compound & symmetry & case & method & remark & result \\
\hline
NaInSbH & P6$_{3}$mc & - & r2SCAN-L & - & mean electron mass 0.09 electron masses \\
Nb6MoCu5 & Immm & - & MACE-MPA-0 (machine-learned potential) & doubtful: it relaxed to a cell whose proportions differ from the given one's by over 8%; without LO-TO splitting & top optical phonon 217 cm⁻¹ \\
C7H5NO5 & P-1 & -1.6% biaxial strain in the (100) plane & r2SCAN+rVV10 & - & calculated smallest direct gap 2.693 eV \\
ReNi$_{4}$Pd$_{2}$Zn & P$\bar{4}$m2 & - & DFT (PBEsol) & - & density of states within about 0.2 eV of the Fermi level 0.787 states/eV per atom \\
Nb$_{3}$Au$_{2}$ & I4/mmm & (001) biaxial strain, ε = +1% & DFT (r2SCAN) & - & density of states within about 0.2 eV of the Fermi level 0.642 states/eV per atom; energy relative to the unstrained cell 2.939 meV/atom; mean in-plane stress, positive in tension 2.786 GPa \\
Ga$_{2}$AlTe$_{4}$ & Aem2 & - & DFT (PBEsol) & - & density 5.212 g/cm³; mean distance to the nearest neighbour 2.647 Å; lattice constant a 9.398 Å; lattice constant b 8.353 Å; lattice constant c 10.99 Å \\
PdS$_{2}$Br$_{6}$ & P$\bar{1}$ & - & DFT (LDA) & - & calculated band gap 1.01 eV \\
HfPd2Cu & P4/mmm & - & hybrid DFT (HSE06) & - & density of states within about 0.2 eV of the Fermi level 0.526 states/eV per atom; mean Fermi velocity 4.671 10⁵ m/s \\
Ge$_4$MoTaTi$_4$Zr$_2$ & I4mm & - & hybrid DFT (HSE06) & - & calculated band gap 0.00 eV \\
Rh$_{2}$HgGa & P4$_{2}$/mmc & - & DFT (r2SCAN) & - & density 12.89 g/cm³; mean distance to the nearest neighbour 2.648 Å; lattice constant a 6.325 Å; lattice constant c 6.134 Å; mean distance from the Rh site to its 12 nearest neighbours 2.810 Å \\
Mn$_{3}$Pt$_{2}$Pd$_{5}$ & P4/mmm & - & PET-OMat-S (machine-learned potential) & - & elastic constant C44 81.25 GPa; Poisson's ratio (Hill average) 0.239; longitudinal speed of sound in a polycrystal 3.744 km/s; transverse speed of sound in a polycrystal 2.192 km/s; elastic Debye temperature 292.9 K \\
SrGeF & R$\bar{3}$m & - & DFT (LDA) & - & energy of formation -2.35 eV per atom \\
BaPbHf$_{2}$O$_{6}$ & Pmm2 & [001]–[010] shear strain: +6.75% & HSE06@PBE & - & calculated band gap 4.95 eV \\
W$_{5}$Mo$_{7}$ & P2/m & (001) biaxial strain, ε = +1% & DFT (PBEsol) & - & volume 15.7 Å³ per atom \\
K$_{7}$In$_{5}$Sb$_{4}$O$_{16}$ & P2 & - & hybrid DFT (HSE06) & doubtful & hole mass (harmonic mean over directions) 1.025 m_e \\
Ta$_{4}$Pd$_{4}$AgAu$_{3}$ & C2 & - & PET-OMat-S (machine-learned potential) & - & energy of formation -0.26 eV per atom \\
CuMgSe$_{2}$ & Cmc2$_{1}$ & - & PET-OMat-S (machine-learned potential) & - & lowest optical phonon at the zone centre (negative if imaginary) 43.24 cm⁻¹ \\
Fe7Al & I4/mmm & - & PBEsol+DMFT & - & calculated band gap 0.00 eV \\
Mg$_{2}$PbZnS$_{4}$ & Pm & - & DFT (PBEsol) & - & mean electron mass 0.50 electron masses \\
C54-TiSi$_{2}$ & - & - & DFT (r2SCAN) & - & density of states within about 0.2 eV of the Fermi level 0.344 states/eV per atom \\
AuPTe & Cm & +2.4% axial strain in the [010] direction & hybrid DFT (HSE06) & doubtful & mean Fermi velocity 7.535 10⁵ m/s \\
Ta$_{2}$RuPt & Cmmm & -0.8% axial strain in the [001] direction & DFT (r2SCAN) & - & lattice constant a 7.580 Å; lattice constant b 8.160 Å; lattice constant c 4.140 Å; density 17.07 g/cm³; mean distance to the nearest neighbour 2.727 Å; shortest distance from Pt to its first shell of neighbours 2.784 Å \\
Cs2AgAuCl6 & I4/mmm & +2.4% uniaxial strain along [001] & DFT (PBEsol) & doubtful & mean electronic relative permittivity 9.218; long-wavelength refractive index (mean over directions) 3.036 \\
VAg3 & I4/mmm & - & DFT (PBEsol) & not the ground state & volume 16.3 Å³ per atom \\
SrPtO3 & Imma & - & DFT (LDA) & doubtful: it includes the strain energy of another functional's geometry & energy of formation -1.85 eV per atom \\
ordered CdSe$_{0.5}$Te$_{0.5}$ & R3m & - & DFT (PBEsol) & - & elastic constant C44 12.37 GPa; Poisson's ratio (Hill average) 0.357; longitudinal speed of sound in a polycrystal 3.374 km/s; transverse speed of sound in a polycrystal 1.589 km/s; elastic Debye temperature 169.2 K \\
V$_{2}$Pt$_{3}$S$_{4}$Se$_{6}$ & P3m1 & +1.5% (0001) biaxial strain, out-of-plane dimension fixed & rev-vdW-DF2 & - & density of states within about 0.4 eV of the Fermi level 0.501 states/eV per atom; spin polarisation near the Fermi level 67.17 %; largest spin moment on one atom 1.376 μB; energy relative to the unstrained cell 4.741 meV/atom; mean in-plane stress, positive in tension 2.477 GPa \\
Cr$_{3}$Zn$_{3}$O$_{8}$ & R$\bar{3}$m & up-up-down spin configuration & DFT (PBEsol) & - & mean distance to the nearest neighbour 1.963 Å \\
Ba5Hf4O13 & I4/mmm & -1% uniaxial strain along [001] & DFT (r2SCAN) & - & volume 15.0 Å³ per atom \\
Zr$_{2}$Mn$_{6}$B & Fm$\bar{3}$m & - & DFT (PBEsol) & - & density of states within about 0.2 eV of the Fermi level 1.015 states/eV per atom; spin polarisation near the Fermi level -35.64 %; largest spin moment on one atom 1.853 μB \\
CuAl$_{2}$S$_{3}$I & Cm & +3% axial strain in the [100] direction & hybrid DFT (HSE06) & - & volume 23.1 Å³ per atom \\
FeAlGe & P4$_{2}$/mmc & - & DFT (r2SCAN) & - & calculated band gap 0.00 eV \\